DFT results

| Compound | Method | Remark | 300 K min. thermal conductivity (Cahill-Pohl) [W m⁻¹ K⁻¹] | High-temperature minimum thermal conductivity (Cahill model) [W m⁻¹ K⁻¹] | Longitudinal wave velocity [km/s] | Shear wave speed [km/s] |
|---|---|---|---|---|---|---|
| melt-quenched amorphous Al0.62B0.2Si0.11Ca0.07O1.52 | r²SCAN+rVV10 | a learned potential made the glass | 1.3 | 1.6 | 7.15 | 3.90 |